First-principles data

Calculations on the aqueous cleavage of the Si-Si bond of SiH(SiH3)2-SiH3 (a cluster model of silicon) by OH⁻ (3 further explicit waters, etchant at 1 mol/L, associative path) with ωB97M-V/SMD//B3LYP-D4 (remark: this method missed its lab check) yield a complexation free energy at 25 °C (reactant complex minus separated reactants) of 33.9 kJ mol⁻¹, a Gibbs free energy of the first transition state (Si-O bond formation) relative to the separated reactants at 25 °C of 50.6 kJ mol⁻¹, a ΔG of the first intermediate (adduct) vs. separated reactants at 25 °C of 34.3 kJ mol⁻¹, a Gibbs energy change from the separated reactants to transition state 2 (Si–Si bond scission) at 25 °C of 63.8 kJ mol⁻¹, a free energy of intermediate 2, with the bond cleaved and a new group on the centre, relative to the isolated reactants at 25 °C of 44.6 kJ mol⁻¹ and a free energy of the H-transfer transition state TS3 relative to the isolated reactants at 25 °C of 47.0 kJ mol⁻¹. Calculations on an O atom (bonded to 1 In and 2 Ga; 3.89 Å from the defect) at interstitial H (charge +1; as a hydroxyl; nearest metals Ga at 2.5 Å, In at 2.6 Å, In at 2.8 Å, Zn at 2.8 Å and Ga at 2.8 Å) in amorphous form of InGaZnO<sub>4</sub> with r2SCAN meta-GGA (remark: such values missed their lab check; a learned potential made the glass) yield a nuclear quadrupole coupling constant C_Q of ¹⁷O of 4.93 MHz and a quadrupolar asymmetry of 0.51. With ωB97M-V//ωB97X-D3(BJ), we obtain for the gas-phase ion-pair formation e⁻ + Si(iPr)F2 → SiF2⁻ + iPr⁺ + e⁻ (remark: not checked against measurements) a thermochemical threshold at 0 K of 8.34 eV. Calculations on Nb<sub>7</sub>B<sub>6</sub>C<sub>3</sub> (space group #65) (DFT-r2SCAN optimised structure, a<sub>0</sub> < c<sub>0</sub> < b<sub>0</sub>) with DFT (PBEsol) yield a ballistic-limit conductance per cross-sectional area, current crossing the (001) plane of 0.361 ×10¹⁵ S/m², a ballistic-limit conductance per cross-sectional area, current crossing the (100) plane of 0.377 ×10¹⁵ S/m², a ballistic-limit conductance per cross-sectional area, current crossing the (010) plane of 0.181 ×10¹⁵ S/m², a ballistic-limit conductance per cross-sectional area, current crossing the (110) plane of 0.376 ×10¹⁵ S/m², a ballistic-limit conductance per cross-sectional area, current crossing the (101) plane of 0.366 ×10¹⁵ S/m² and a ballistic-limit conductance per cross-sectional area, current crossing the (011) plane of 0.360 ×10¹⁵ S/m². Calculations on the reaction [C4H9O3P]H* + Hf(NMe2)4 → [C4H9O3P]Hf(NMe2)3* + HNMe2 (Hf(NMe2)4 = tetrakis(dimethylamido)hafnium) at a full inhibitor layer of butylphosphonic acid (bound by BuPO3H2 + OH* → PC4H10O3* + H2O; 5.6 per nm²), less one molecule per cell, on Cu<sub>2</sub>O(100) model of the Cu native oxide, with 5.6 bridging OH sites per nm² (supercell area 1.43 nm², p<sub>gas</sub> = 10 Pa) with transition-state theory on optB88-vdW//r2SCAN+rVV10 (remark: not checked against measurements; a surface atom is drawn up, over an unknown barrier; its electronic state is in doubt; other bonds change too; the reference layer relaxed to a lower form; with estimated vibrations) yield an Arrhenius activation energy for desorption of the gaseous product at 250 °C of 0.45 eV and a base-10 logarithm of the product desorption rate constant in s⁻¹ at 250 °C of 12.5. With PBE0-D3(BJ)//ωB97X-D3(BJ), we obtain for the ionizing collision of an electron with a free AsOBr2 molecule producing AsBr2 + O⁺ + 2e (remark: not checked against measurements) a thermochemical threshold at 0 K of 17.13 eV. With r2SCAN meta-GGA, we obtain for Mn migration by the vacancy mechanism in Al3Sc (space group Pm-3m) (on Al's site, paired with a vacancy of Al, rich limits set by the pure elements or spontaneous vacancies, ignoring other compounds) (remark: this method missed its lab check; diffusion in real samples may be far faster) a Q with thermal equilibrium vacancies (Al-rich limit) of 2.71 eV and a Q with thermal equilibrium vacancies (Sc-rich limit) of 2.06 eV. Calculations on an O atom (bonded to 2 In and 1 Ga; 4.00 Å from the defect) at an O vacancy (charge 0; the missing O was bonded to 1 In, 1 Ga and 1 Zn; nearest metals Ga at 1.5 Å, In at 1.7 Å, Zn at 2.0 Å, Ga at 3.1 Å and Zn at 3.5 Å) in amorphous phase of In-Ga-Zn-O with 2:1:1 cation stoichiometry with r2SCAN meta-GGA (remark: such values missed their lab check; a learned potential made the glass) yield a nuclear quadrupole coupling constant C_Q of ¹⁷O of 5.15 MHz and a quadrupolar asymmetry of 0.66. Calculations on the gas-phase reaction MgCp(NHtBu) → MgCp + NHtBu with ωB97M(2)//PBE0-D3(BJ) (remark: not checked against measurements) yield a bond dissociation enthalpy, ΔH_298 of 316.6 kJ mol⁻¹. Calculations on P at the Σ5 (310)[001] symmetric tilt grain boundary in bcc Mo (at interstitial sites, 6.37 atoms nm⁻² of solute) with PBEsol + Landauer transport (remark: the same calculation in r2SCAN missed its lab check on pure metals' clean boundaries; the solute changed the boundary's structure; may not be converged) yield a Δγ<sub>GB</sub> (specific resistance change from the clean GB) of 0.531 fΩ m², a resistance-area product of 1.17 fΩ m², a mean electron reflection probability of 59.7 % and a Landauer conductance per unit area of 0.5102 ×10¹⁵ S/m². With BEEF-vdW on rescaled rev-vdW-DF2 geometries, we obtain for Ni/Si-terminated NiSi(111) with one Si atom 0.3 Å below the surface replaced by Ti (cell edges b₀ < a₀ < c₀, Ti sits off the site in the optimized structure) (remark: the same calculation in rev-vdW-DF2 missed its lab check on pure metals) an E<sub>sub</sub> (Ti replacing Si, solid Ti and Si as references) of -0.03 eV and a ΔE<sub>seg</sub> (this site minus the equivalent site at 4.9 Å depth) of -0.50 eV. Calculations on a homonuclear pair of neutral manganese atoms in isolation (lowest electronic state found, unrestricted calculation) with scalar-relativistic r2SCAN yield an expectation value of S² at a separation of 1.8 Å of 4.75, an expectation value of S² at a separation of 2 Å of 5.50, an expectation value of S² at a separation of 2.2 Å of 30.17 and an expectation value of S² at a separation of 2.4 Å of 30.23. Calculations on gaseous SiCl2(NH3) (name: amminedichlorosilicon) with binary-encounter-Bethe (BEB) theory on Hartree-Fock orbitals with an ωB97M-V threshold (remark: not checked against measurements) yield an ionization rate constant K<sub>iz</sub> for Maxwellian electrons at T<sub>e</sub> = 2 eV of 5.5e-16 m³/s, an ionization rate constant K<sub>iz</sub> for Maxwellian electrons at T<sub>e</sub> = 3 eV of 3.7e-15 m³/s, an ionization rate constant K<sub>iz</sub> for Maxwellian electrons at T<sub>e</sub> = 5 eV of 2.1e-14 m³/s and an ionization rate constant K<sub>iz</sub> for Maxwellian electrons at T<sub>e</sub> = 10 eV of 1e-13 m³/s. With r2SCAN on r2SCAN+rVV10 geometries, we obtain for the reaction Si-CH3 + H2O → Si-OH + CH4 of one molecule with one Si-CH3 bond in a-SiCN:H with 39 at.% H (modeled as Si<sub>36</sub>N<sub>22</sub>C<sub>28</sub>H<sub>54</sub>) (one bond selected for low E<sub>TS</sub>, r = 1.87 Å, θ(Si–C–X) = 109°/110°/114°, nearest neighbors of attacked Si: 2 N and 2 C, of leaving C: 3 H and 1 Si) (remark: barely checked against measurements; the glass is a bond-switching model; probably about 0.2 eV too low, to judge by coupled cluster on molecules) a ΔE‡ (relative to the separated gas molecule and glass) of 1.53 eV and a ΔE‡ relative to the molecule's lowest minimum beside the bond of 1.93 eV. Calculations on the coherent twin interface on the (111) plane in iridium (Ir) (space group #225) (ε<sub>xx</sub> = ε<sub>yy</sub> = +2%, with x and y in the plane) with r2SCAN meta-GGA (remark: not checked against measurements) yield a fault energy per unit area of 176 mJ/m². Calculations on the gas-phase reaction Ag(MeCp) → Ag + MeCp with CCSD(T)//PBE0-D3(BJ) (remark: not checked against measurements) yield a bond dissociation enthalpy, ΔH_298 of 146.8 kJ mol⁻¹. With PBE0-D3(BJ)//ωB97X-D3(BJ), we obtain for gaseous RhCl (name: rhodium monochloride) (remark: not checked against measurements) an ionisation energy (vertical) of 9.00 eV, an IE_ad of 8.91 eV, a vertical first electron affinity of 1.43 eV, an adiabatic electron affinity EA_ad of 1.50 eV and a vertical detachment energy (VDE) of the anion of 1.52 eV. With HSE06 ΔSCF on r2SCAN geometries, we obtain for a metal with a share of the trapped electrons at interstitial H (charge -1; with two electrons trapped on metals) in amorphous In-Zn oxide (In:Zn = 2:1) (remark: not checked against measurements; a learned potential made the glass; without the cell's charged background, about 0.2 eV higher per unit of positive charge; most sites may ionize in a larger cell; some sites aren't minima in HSE06; most sites include a lasting rearrangement of the glass; most sites are probably less stable than at charge +1) a site-averaged In 3d CLS (13 In sites, site BE minus mean In BE in the defect-free film) of -0.41 eV, a lowest In 3d chemical shift from the mean indium binding energy in the defect-free film (13 sites where the atom is indium) of -0.86 eV, an In 3d BE shift vs. the defect-free film's In mean (highest of 13 sites occupied by In) of -0.04 eV, an average In 3d chemical shift for indium bonded to 3 O (3 sites, relative to the mean indium binding energy in the defect-free film) of -0.10 eV, an average In 3d chemical shift for indium bonded to 4 O (6 sites, relative to the mean indium binding energy in the defect-free film) of -0.47 eV and an average In 3d chemical shift for indium bonded to 5 O (4 sites, relative to the mean indium binding energy in the defect-free film) of -0.54 eV. With rev-vdW-DF2, we obtain for Ru(PhEt)(chd) adsorbed on Ru(0001) precovered with 7.5 O per nm² (1.59 nm² cell, PhEt: ethylbenzene, chd: 1,3-cyclohexadiene) (remark: this method missed its lab check on clean surfaces) an adsorption energy (negative values indicate binding) of -1.52 eV and a change in adsorbate binding energy from the clean surface (positive = weakened, negative = strengthened) of 0.42 eV. Calculations on the gas-phase ion-pair formation e⁻ + Si2Me6 → SiMe2(SiMe3)⁺ + CH3⁻ + e⁻ with PBE0-D3(BJ)//ωB97X-D3(BJ) (remark: not checked against measurements) yield a thermochemical threshold at 0 K of 9.77 eV. With rev-vdW-DF2, we obtain for SiMe3Cl adsorbed on bare β-Mo2N(001) (coverage 0.69 per nm², reacted: split into SiC3H9 (on Mo) and Cl (on Mo), 1 Si-Cl bond opened) (remark: the same calculation in r2SCAN+rVV10 missed its lab check; the surface is metastable, as it has a lower form; other products may be lower) a reactive adsorption energy E<sub>ads</sub> vs. gas-phase adsorbate (more negative = stronger binding) of -1.95 eV. With ωB97M-V//ωB97X-D3(BJ), we obtain for the gas-phase dissociative electron attachment e⁻ + SiMeCl → SiMe + Cl⁻ (remark: not checked against measurements) a thermochemical threshold at 0 K of 1.05 eV. Calculations on Co/Si-terminated CoSi(100) with one Si atom 0.6 Å below the surface replaced by Ag (Ag moves off-site on relaxation) with BEEF-vdW on rescaled rev-vdW-DF2 geometries (remark: the same calculation in rev-vdW-DF2 missed its lab check on pure metals) yield a ΔE<sub>seg</sub> (this site minus the equivalent site at 4.4 Å depth) of -1.28 eV. Calculations on S on the O site (SO) in wurtzite beryllium oxide (under the most favourable growth conditions for the dopant, Δμ_S = 0 eV and Δμ_O = -3.51 eV relative to the elemental phases) with r2SCAN with HSE06 band edges (remark: not checked against measurements) yield a formation energy at the VBM for charge state +2 of -0.06 eV, a formation energy at the VBM for charge state +1 of 1.33 eV, a formation energy at the VBM for charge state 0 of 3.13 eV, a formation energy at the VBM for charge state -1 of 12.39 eV, a formation energy at the VBM for charge state -2 of 21.34 eV and a defect formation energy E^f for a mid-gap Fermi level of 3.13 eV.